DFT results

zinc-blende CdSe, -3% biaxial strain in the (110) plane, other dimensions held
functional: r2SCAN-L
strain energy per atom: 19.99 meV per atom
mean biaxial stress (tension positive): -3.575 GPa

Zn3Cd2In2S8 [F222, #22], -3.6% biaxial strain in the (001) plane
functional: r2SCAN meta-GGA
strain energy per atom: 14.07 meV per atom
mean biaxial stress (tension positive): -2.828 GPa

ZrMo2O8 [C2/m, #12], +3.38% shear strain between [100] and [010]
functional: r2SCAN+D3(BJ)
strain energy per atom: 2.155 meV per atom
τ: 1.397 GPa

ordered Ge0.75Si0.25 [Pmma, #51], +3% biaxial strain in the (010) plane, other dimensions held
functional: DFT (PBEsol)
strain energy per atom: 20.25 meV per atom
mean biaxial stress (tension positive): 4.777 GPa

Cs3K2AgSb2 [R-3m], -4.5% biaxial strain in the (0001) plane, other dimensions held
functional: DFT (PBEsol)
strain energy per atom: 23.78 meV per atom
mean biaxial stress (tension positive): -2.373 GPa

zinc-blende ZnS [F-43m, #216], +0.5% biaxial strain in the (111) plane
functional: DFT (PBEsol)
strain energy per atom: 0.200 meV per atom
mean biaxial stress (tension positive): 0.782 GPa

Al4P2AsSb [Amm2], +1.5% biaxial strain in the (001) plane, other dimensions held
functional: r2SCAN meta-GGA
strain energy per atom: 5.414 meV per atom
mean biaxial stress (tension positive): 2.432 GPa

In3AlAs2Sb2 [Pmm2, #25], +3% uniaxial strain along [010]
functional: DFT-LDA
strain energy per atom: 5.627 meV per atom
tension-positive uniaxial stress: 2.046 GPa

orthorhombic perovskite YInO3, +1.5% shear strain between [001] and [010]
functional: DFT (PBEsol)
strain energy per atom: 0.403 meV per atom
τ: 0.677 GPa

double perovskite NaLa2TaO6, -2.4% biaxial strain in the (010) plane, other dimensions held
functional: CHGNet 0.3.0 (machine-learned potential)
strain energy per atom: 10.90 meV per atom
mean biaxial stress (tension positive): -5.507 GPa

MgCd2ZnSO3 [Pm, #6], +0.8% uniaxial strain along [010]
functional: r2SCAN+rVV10
strain energy per atom: 0.252 meV per atom
tension-positive uniaxial stress: 0.648 GPa

ordered Mg0.75Zn0.25O [P3m1, #156], -0.75% biaxial strain in the (0001) plane
functional: PET-OMat-S (machine-learned potential)
strain energy per atom: 1.019 meV per atom
mean biaxial stress (tension positive): -1.799 GPa

C40 CrSi2 [P6222, #180], -2% biaxial strain in the (0001) plane
functional: DFT (PBEsol)
strain energy per atom: 14.14 meV per atom
mean biaxial stress (tension positive): -10.10 GPa

ordered In0.5Al0.5P [I-42d, #122], +1.5% biaxial strain in the (001) plane
functional: PET-OMat-S (machine-learned potential)
strain energy per atom: 3.362 meV per atom
mean biaxial stress (tension positive): 1.518 GPa

ordered Mg0.5Zn0.5O [P-6m2, #187], +2.4% uniaxial strain along [1-100], other dimensions held
functional: DFT (PBEsol)
strain energy per atom: 3.533 meV per atom
tension-positive uniaxial stress: 4.496 GPa

ordered Cd0.25Zn0.75Te [P-4m2, #115], +0.8% biaxial strain in the (001) plane
functional: DFT-LDA
strain energy per atom: 0.639 meV per atom
mean biaxial stress (tension positive): 0.435 GPa

rock-salt ZnO [Fm-3m, #225], +1% uniaxial strain along [001], other dimensions held
functional: PET-OMat-S (machine-learned potential)
strain energy per atom: 0.621 meV per atom
tension-positive uniaxial stress: 1.926 GPa

cristobalite-type GeO2 [P41212, #92], +1% biaxial strain in the (110) plane
functional: r2SCAN+D3(BJ)-ATM
strain energy per atom: 0.399 meV per atom
mean biaxial stress (tension positive): 0.446 GPa

PbCdSn2Te4 [P2/m, #10], -2.4% uniaxial strain along [001], other dimensions held
functional: DFT (PBEsol)
strain energy per atom: 4.535 meV per atom
tension-positive uniaxial stress: -2.024 GPa

Tl2BaSn2Te4 [C2/m], +3% uniaxial strain along [010]
functional: MACE-MPA-0 (machine-learned potential)
strain energy per atom: 2.545 meV per atom
tension-positive uniaxial stress: 0.683 GPa

Mg2C3 [Pnnm, #58], -3.6% biaxial strain in the (001) plane, other dimensions held
functional: vdW-DF
strain energy per atom: 26.83 meV per atom
mean biaxial stress (tension positive): -9.548 GPa

InAl4SbAs4 [Imm2, #44], +1.5% biaxial strain in the (001) plane
functional: AM05
strain energy per atom: 3.211 meV per atom
mean biaxial stress (tension positive): 1.347 GPa

Sr2Ga2Al2TeS7 [Cm, #8], +1.2% uniaxial strain along [100]
functional: r2SCAN meta-GGA
strain energy per atom: 0.534 meV per atom
tension-positive uniaxial stress: 0.565 GPa

K2CaH3F [Immm], +1% biaxial strain in the (001) plane
functional: DFT (PBEsol)
strain energy per atom: 0.651 meV per atom
mean biaxial stress (tension positive): 0.671 GPa

Ac2SeSBr2 [P-4m2], +1.5% biaxial strain in the (001) plane, other dimensions held
functional: PET-OMat-S (machine-learned potential)
strain energy per atom: 5.032 meV per atom
mean biaxial stress (tension positive): 1.549 GPa

ordered ZnS0.5Se0.5 [I-42d, #122], +1% biaxial strain in the (110) plane, other dimensions held
functional: MACE-MPA-0 (machine-learned potential)
strain energy per atom: 1.993 meV per atom
mean biaxial stress (tension positive): 1.422 GPa

In2S3 [Imm2], +1% uniaxial strain along [100]
functional: r2SCAN meta-GGA
strain energy per atom: 0.495 meV per atom
tension-positive uniaxial stress: 0.619 GPa

Ba2CdTeO6 [R-3, #148], +1.2% biaxial strain in the (0001) plane
functional: r2SCAN+D3(BJ)-ATM
strain energy per atom: 2.785 meV per atom
mean biaxial stress (tension positive): 2.526 GPa

Br2ICl [C2/m, #12], +3% biaxial strain in the (001) plane, other dimensions held
functional: rVV10
remark: doubtful: it relaxed to a cell whose proportions differ from the given one's by over 8%
strain energy per atom: 5.966 meV per atom
mean biaxial stress (tension positive): 0.900 GPa

Pb2AlTaO6 [Fm-3m, #225], -3% biaxial strain in the (001) plane
functional: DFT (PBEsol)
strain energy per atom: 23.94 meV per atom
mean biaxial stress (tension positive): -11.01 GPa

B-V2O5 [C2/c], +4.5% shear strain between [001] and [010]
functional: DFT (PBEsol)
strain energy per atom: 3.255 meV per atom
τ: 2.292 GPa

ordered In0.25Al0.75Sb [Pmm2, #25], -0.8% uniaxial strain along [100]
functional: PBEsol+D3
strain energy per atom: 0.441 meV per atom
tension-positive uniaxial stress: -0.602 GPa